## Sc4C2F3 (P-3m1), two-dimensional structure, 1L
rVV10 results
formation energy: -2.17 eV per atom

## In2Ga3P4As (Imm2)
HSE results
computed widest gap near the Fermi level: 1.687 eV
computed gap between filled and empty levels: 1.687 eV

## MgRuCoGe (F-43m), (110) surface, 6.3 Å film
PBEsol+SOC results
net magnetic moment: 0.20 μB per atom

## TaIr2Cu (I4/mmm)
GGA-PBEsol results
elastic constant C13: 260.3 GPa
elastic constant C33: 388.0 GPa
elastic constant C44: 156.2 GPa
Poisson's ratio (Hill average): 0.324
longitudinal speed of sound in a polycrystal: 4.936 km/s
transverse speed of sound in a polycrystal: 2.519 km/s

## LaB2C6 (P6/mmm)
optPBE-vdW results
computed band gap: 0.00 eV

## SrPdF5 (C2/c), Au substituting for Pd, 25% Au
AK13 results
remark: doubtful: the moment doesn't fit the electron count, so bands are partly filled on this k-mesh
computed widest gap near the Fermi level: 0.580 eV
computed gap between filled and empty levels: 0.000 eV

## Nb2SiC (P6_3/mmc)
r²SCAN results
density of states within about 0.4 eV of the Fermi level: 0.345 states/eV per atom

## TiPd, (100) surface slab, approximately 11 Å thick, with Pt on the outermost Pd sites
MS-B86bl results
density of states within about 0.2 eV of the Fermi level: 0.964 states/eV per atom

## (100)-oriented Ga2AlSb3 surface (Cmc2_1), 13.0 Å thick film
HSE results
mean distance to the nearest neighbour: 2.640 Å
distance between the film's outermost nuclei: 11.31 Å
shortest distance between two atoms: 2.611 Å

## TiRhP (P-62m)
GGA-PBEsol results
remark: without LO-TO splitting
highest zone-center phonon frequency: 395 cm⁻¹

## (10-10)-oriented ScPtNiGa surface (P6_3mc), 10.8 Å thick film
GGA-PBEsol results
density of states within about 0.2 eV of the Fermi level: 0.546 states/eV per atom

## La3Ni7Cu2 (C2/m)
GGA-PBEsol results
remark: doubtful: it relaxed to a cell whose proportions differ from the given one's by over 8%
volume: 14.9 Å³ per atom

## Ca2NBr (R-3m), (11-20) surface, 5.5 Å film
GGA-PBEsol results
electron affinity: 2.33 eV

## Mg3Ag4Al (R-3m)
LDA results
density of states within about 0.4 eV of the Fermi level: 0.268 states/eV per atom

## Sn2Si5C4Ge3 (Cm)
rev-vdW-DF2 results
density of states within about 0.4 eV of the Fermi level: 0.156 states/eV per atom

## (100)-oriented ZrS surface (P4/nmm), 8.9 Å thick film
HSE03 results
computed band gap: 0.00 eV
observed: bulk ZrS (NaCl type, Fm-3m): band gap 0 eV (a metal, no gap)

## ScPtO4 (P-1)
r²SCAN results
volume: 12.2 Å³ per atom

## (100)-oriented CeRu2P2 surface (I4/mmm), 8.0 Å thick film
r2SCAN+SOC results
work function: 3.82 eV

## Mg4Y5Zn (P4/mmm), Ca on the Y site (site 2 of 3), 20% Ca doping
HSE results
density of states within about 0.4 eV of the Fermi level: 0.744 states/eV per atom

## ZrAu2Al (Fm-3m), Nb substituting for Zr, 1 in 8
r2SCAN+rVV10 results
substitution energy: 2.01 eV

## SnSb3Te6, I substituting for Te (site 3 of 6) in a sheet, 1 in 12
r²SCAN results
remark: doubtful
work function: 4.97 eV

## ICl (Cm), neutral vacancy on the I sublattice (next to 1 Cl and 1 I), periodic cell with 32 atoms
EV93 results
computed widest gap near the Fermi level: 1.991 eV
computed gap between filled and empty levels: 0.000 eV

## RbKNaLiTe2 (Pmm2)
PET-OMat-S (machine-learned potential) results
volume: 34.7 Å³ per atom

## Zn7Al (Fm-3m)
r²SCAN results
lattice constant a: 7.762 Å

## La4Au2Ag3 (P-3m1)
HSE results
remark: doubtful: it includes the strain energy of another functional's geometry
formation energy: -0.47 eV per atom

## Sn2Ge2SSe7 (Pm), Al on the Ge site (next to 2 S and 4 Se), on 1 of 4 sublattice sites
SevenNet-l3i5+D3(BJ) (machine-learned potential) results
substitution energy: -1.52 eV

## PuAl3 (Pm-3m), neutral vacancy on the Pu sublattice, in the plutonium-rich limit, using a cell of 32 atoms
AM05 results
remark: not the ground state; doubtful: it includes the strain energy of another functional's geometry
formation energy: 2.82 eV

## Cu3Au-type NbIr3, Ag on the Nb site, 25% Ag doping
BEEF-vdW results
density of states within about 0.4 eV of the Fermi level: 0.763 states/eV per atom

## Pt9Cu2In (P4/mmm), neutral antisite Cu on the Pt sublattice (site 2 of 4), 24-atom host supercell, chemical potentials taken from the elemental phases
r²SCAN results
formation energy: 0.03 eV

## (001)-oriented NbGa surface (I4_1/amd), 9.8 Å thick film
LDA results
density of states within about 0.2 eV of the Fermi level: 0.414 states/eV per atom

## Fe5GaAl2 (I4/mmm), neutral vacancy on the Ga sublattice, 32-atom host supercell, chemical potentials taken from the elemental phases
r²SCAN results
remark: doubtful: it relaxed to a cell whose proportions differ from the given one's by over 8%
formation energy: 2.15 eV

## ScBi3Sb2Te9 (P3m1), Sn on the Bi site (site 3 of 3), on 1 of 9 sublattice sites
vdW-DF3-opt2 results
remark: doubtful: it includes the strain energy of another functional's geometry
substitution energy: -0.01 eV